Q: What does r2SCAN meta-GGA give for a (112̄0)-oriented NiCo₃Ir surface (space group R3m) (3.8 Å slab)?
A: The E_vac − EF is 4.4 eV.

Task: estimate the r2SCAN meta-GGA result for a (100)-oriented Zn₃LaSi surface (space group I4mm) (8.3 Å slab).
Answer: E_vac − EF 3.7 eV

Q: What does BEEF-vdW give for a film, in (110) orientation, of Al₂MnV (thickness: approx. 12 Å) (remark: doubtful)?
A: The E_vac − EF is 4.8 eV.

Q: What does SG4 give for a (101)-oriented Al₃NiRu₂ surface (space group P4/mmm) (8.4 Å slab)?
A: The E_vac − EF is 3.9 eV.

Task: estimate the SCAN+rVV10 result for a (110)-oriented AlIrMn₂ surface (space group F4̄3m) (8.3 Å slab).
Answer: E_vac − EF 4.7 eV

Q: What does r2SCAN meta-GGA give for a (010)-oriented Nb₇Ta₂ surface (space group C2/m) (4.6 Å slab)?
A: The E_vac − EF is 4.5 eV.

Q: What does DFT (PBEsol) give for a (112̄0)-oriented Sn₂Ag₃Ni₃ surface (space group R3̄m) (4.3 Å slab)?
A: The E_vac − EF is 4.4 eV.

Q: What does r2SCAN meta-GGA give for the (110) surface of ScCoPtGa (space group F-43m) (4.3 Å film) (remark: doubtful)?
A: The E_vac − EF is 3.7 eV.